Simulation summary

At the scalar-relativistic CCSD(T) level, an isolated neutral Sr–Y atom pair (lowest electronic state found, relative to the separate atoms) (remark: not checked against measurements) shows a pair potential V(r) at r = 1 Å of 209.8 eV, a pair potential V(r) at r = 1.1 Å of 142.9 eV, a pair potential V(r) at r = 1.2 Å of 98.13 eV, a pair potential V(r) at r = 1.3 Å of 67.86 eV, a pair potential V(r) at r = 1.4 Å of 47.52 eV and a pair potential V(r) at r = 1.5 Å of 33.53 eV.

According to transition-state theory on RPBE//r²SCAN+rVV10, the reaction SiH4(g) → SiH3* + H* (dissociative adsorption) at two neighbouring atoms of a step's edge (bare Si and bare Si) on 4H-SiC(000$\bar{1}$) with bilayer-height steps and H termination away from the reaction site (2.62 nm² cell) (remark: r2SCAN+rVV10 missed its lab check on barriers; a barrierless path may exist; a spin crossing wasn't calculated; a structure isn't fully relaxed; its electronic state is in doubt) has a lg(r/s⁻¹) per free surface site, gas → TS, 1 Torr, 1100 °C of 2.5, a lg(r/s⁻¹) per free surface site, gas → TS, 1 Torr, 1350 °C of 2.7 and a lg(r/s⁻¹) per free surface site, gas → TS, 1 Torr, 1600 °C of 2.9.

At the rev-vdW-DF2 level, the reaction CF4* → CF3* + F* on Ru(0001) shows a length of the breaking F-C bond in the transition state of 2.12 Å, an imaginary frequency of the transition state (magnitude, rigid slab) of 207 1/cm, a Bader charge on the adsorbate in the transition state (net) of -0.47 e and a ΔE$_{ZPE}$‡ for the forward reaction of -0.10 eV.

According to HSE06 ΔSCF on r²SCAN geometries, a complex of a substitutional C impurity at the O site and the H interstitial (C$_\text{O}$–H$_\text{i}$) in monoclinic HfO$_{2}$ (charge -1, on the O site with 4 Hf at 2.14 to 2.25 Å, atom: O with 4 Hf at 2.12 to 2.33 Å and 1 C at 2.65 Å, 2.6 Å from the defect) (remark: such values missed their lab check) has an oxygen 1s core-electron binding energy minus its value at the same site in the defect-free lattice of -0.48 eV and an O 1s core-level shift with respect to the site-averaged pristine bulk value of -0.22 eV.

At the r²SCAN+rVV10 level, m-phase HfO$_{2}$ (P21/c) with a zirconium content of 75% of all cations (stress-free, one quasi-random Zr24Hf8O64 cell) shows an effective coordination number of Zr of 6.7, a mean interatomic distance from Zr to its bonded neighbors of 2.141 Å, an effective coordination number of Hf of 6.8, a mean interatomic distance from Hf to its bonded neighbors of 2.130 Å, an effective coordination number of O of 3.4 and a mean interatomic distance from O to its bonded neighbors of 2.139 Å.

According to r2SCAN meta-GGA, the Ir interstitial (Ir$_\text{i}$) in ZB GaAs (net spin 1 μB at charge +2 and 2 μB at charge +1) (remark: the spin is unsure; such energies were too low in their lab check) has a vertical emission energy for radiative capture of an electron by the defect in charge state +2 of 0.78 eV, a vertical absorption energy for exciting an electron from the defect at charge +1 to the conduction band of 0.95 eV and a vertical absorption energy for exciting a valence band electron to the defect at charge +2 of 0.18 eV.

According to LC-ωPBE-D3(BJ)/SMD//B3LYP-D4, the H$_{2}$O + GeHF(GeH$_{3}$)$_{2}$ reaction yielding GeH$_{4}$ + GeHF(OH)(GeH$_{3}$) in water (undissociated molecules at 1 mol/L in pure water, no explicit solvent) (remark: checked against only a few measurements) has a free energy of reaction ΔG$_{r}$ (T = 25 °C) of -13.1 kJ mol⁻¹.

According to transition-state theory on ωB97M-V//r²SCAN+rVV10, RuO4 adsorbed on methylated amorphous SiO$_{2}$ with 2.8 Si-CH$_{3}$/nm² and 1.4 OH/nm² (model of SiOCH) (1.45 nm² cell) (remark: not checked against measurements; a lower, reacted state exists; one patch of a glass that a learned potential made; the slab may have a lower form) has an Arrhenius activation energy of molecular desorption at 250 °C of 0.47 eV, a log10 of the rate constant for non-dissociative desorption in s⁻¹ at 150 °C of 9.8, a log10 of the rate constant for non-dissociative desorption in s⁻¹ at 250 °C of 10.9, a log10 of the rate constant for non-dissociative desorption in s⁻¹ at 350 °C of 11.6 and a log10 of the rate constant for non-dissociative desorption in s⁻¹ at 450 °C of 12.1.